First-principles data

Calculations on trigonal Al3 Cu1 Pd2 [#164] with PET-OMat-S (machine-learned potential) yield an enthalpy of formation of -0.7 eV/atom. With BEEF-vdW, we obtain for cubic Ag1 Ni2 Sb1 [#225] a density of electronic states g(E) within roughly 0.2 eV on either side of the Fermi level of 0.646 states/eV per atom, a mean magnitude of the group velocity on the Fermi surface of 4.922 10⁵ m/s, a G_Hill of 26.38 GPa, a polycrystalline Young's modulus (Hill) of 73.60 GPa, a c11 of 133.6 GPa and a c12 of 108.9 GPa. Calculations on orthorhombic Al1 In1 P1 Sb1 [#26] with HISS+SOC yield a polycrystalline longitudinal sound velocity of 5.047 km s⁻¹, a transverse elastic wave velocity in the polycrystal of 2.822 km s⁻¹ and a Debye temperature (elastic) of 312.8 K. With PBEsol, we obtain for hexagonal Ba1 O3 Pd1 [#182] a volume of 17 Å³/atom. With PBEsol, we obtain for rhombohedral Bi1 O12 Sc6 Y1 [#148] (remark: doubtful: two programs disagree under PBEsol) a m_e* of 3.51 m_e. With PBEsol, we obtain for orthorhombic C1 N1 Ti2 [#59] a volume of 10 Å³/atom. Calculations on orthorhombic Ba1 O7 Te2 Zn1 [#40] (at 5 GPa) with r²SCAN yield a static dielectric constant κ of 13. Calculations on orthorhombic C2 Ta2 Zr1 [#71] with HSE06 yield an enthalpy of formation of -0.8 eV/atom. Calculations on orthorhombic Al1 Br1 S1 [#31] with r²SCAN+D3(BJ) yield an enthalpy of formation of -1.4 eV/atom. Calculations on orthorhombic Cu2 Ge1 Hg1 S2 Te2 [#42] (-0.8% biaxial strain in the (010) plane) with r²SCAN+SOC yield a density of electronic states g(E) within roughly 0.2 eV on either side of the Fermi level of 0.049 states/eV per atom, a strain energy per atom of 1.059 meV/atom and an avg. in-plane stress (+ = tension) of -0.898 GPa. Calculations on rhombohedral magnesium carbodiimide (MgCN2) [#166] with QSGW yield a computed minimum vertical band gap of 7.448 eV. Calculations on orthorhombic As2 Fe1 O1 [#26] (-3.6% uniaxial strain along [100]) with HSE06+D3(BJ) yield a magnetization M of 0.0 Bohr magnetons per atom. With LDA, we obtain for monoclinic Al1 Ga2 N4 Sc1 [#10] (on the lattice of ScIn2AlN4) a computed minimum vertical band gap of 1.198 eV. Calculations on trigonal C1 Se2 Ta1 W1 [#156] with rev-vdW-DF2 yield a c33 of 66.49 GPa, a c44 of 19.33 GPa and a VRH Poisson's ratio of 0.240. Calculations on rhombohedral Br1 F1 Tl2 [#166] with HSE06 yield a computed bandgap energy of 2.5 eV. Calculations on tetragonal As4 Ge1 Hg2 Si1 [#82] (-2% uniaxial strain along [001]) with PBEsol yield a volume of 24 Å³/atom. With PET-OMAD-S (machine-learned potential), we obtain for rhombohedral Pb3 S4 Se1 Sn2 [#160] (-0.8% biaxial strain in the (0001) plane) a volume of 25 Å³/atom. Calculations on NbMo2Cu [P4/mmm] with PBEsol yield a c13 of 189.3 GPa, a c33 of 263.2 GPa, a c44 of 98.10 GPa, an isotropically averaged Drude plasma energy of 6.734 eV, a basal-plane Drude plasma energy ħω_p of 6.876 eV and a Drude plasma frequency for light polarized along c of 6.439 eV. With r²SCAN, we obtain for La2HfZrGe2 [C2/m] a density of electronic states g(E) within roughly 0.4 eV on either side of the Fermi level of 1.175 states/eV per atom, an ω_max(Γ) of the simulation cell of 193.6 1/cm and an energy relative to the composition-weighted average of LaZrGe and LaHfGe in their I4/mmm forms of 1.050 meV/atom. With M08-HX, we obtain for cubic strontium aluminum niobate (Sr2AlNbO6) [#225] (+3% uniaxial strain along [111]) a computed minimum vertical band gap of 7.515 eV. With PBEsol, we obtain for rhombohedral Al1 Co1 Ni2 [#166] (on the lattice of CoNi2Cu) a magnetization M of 0.5 Bohr magnetons per atom. With PBEsol, we obtain for tetragonal Ag1 Mn1 Pt1 [#107] a density of 13.00 g/cm³, a mean nearest-neighbor separation of 2.638 Å, a unit cell dimension a of 3.165 Å, a lattice parameter c of 9.123 Å and an average of the 14 shortest interatomic distances from the Mn site of 2.871 Å. Calculations on rhombohedral Mo1 O6 Ta1 V2 [#146] (at 7.5 GPa) with optB88-vdW+U (remark: doubtful) yield a magnetization M of 0.3 Bohr magnetons per atom. With MACE-MPA-0 (machine-learned potential), we obtain for La2YO3 [P-3m1] (-2.4% biaxial strain in the (0001) plane) a strain energy per atom of 13.22 meV/atom and an avg. in-plane stress (+ = tension) of -5.634 GPa. With TASK, we obtain for trigonal Nb1 P2 Sb2 Ti3 [#156] (+3% uniaxial strain along [0001], other dimensions held) a density of electronic states g(E) within roughly 0.2 eV on either side of the Fermi level of 0.414 states/eV per atom. With PBEsol, we obtain for Ta4Mn [I4/m] a computed bandgap energy of 0.0 eV. Calculations on rhombohedral Cs1 F3 O3 Rb2 W1 [#146] with HSE06+BSE yield a lowest direct exciton binding energy of 3.190 eV, a lowest bright exciton energy of 4.366 eV and a RI at 589 nm (incl. excitons) of 1.704. With r²SCAN+rVV10, we obtain for FeCo2PtN [P4/mmm] a density of electronic states g(E) within roughly 0.2 eV on either side of the Fermi level of 0.537 states/eV per atom, a spin polarisation in the vicinity of the Fermi level of -69.96 % and a maximum local spin moment of 2.901 Bohr magnetons. Calculations on hexagonal Al2 Ba2 Cu1 Zn1 [#187] with optB88-vdW yield an enthalpy of formation of -0.2 eV/atom. Calculations on tetragonal Ir1 Pt1 Sn4 [#123] with r²SCAN (remark: doubtful) yield an energy relative to the composition-weighted average of PtSn2 and IrSn2 in their Fm-3m forms of -31.47 meV/atom. Calculations on Mn2FeSn [F-43m] with PET-OMat-S (machine-learned potential) yield a volume of 14 Å³/atom. With PBEsol, we obtain for trigonal Mo2 N4 Ta1 W1 [#164] a density of electronic states g(E) within roughly 0.2 eV on either side of the Fermi level of 0.333 states/eV per atom, a G_Hill of 231.1 GPa, a polycrystalline Young's modulus (Hill) of 576.8 GPa, a c11 of 652.0 GPa, a c12 of 229.8 GPa and a c13 of 220.0 GPa.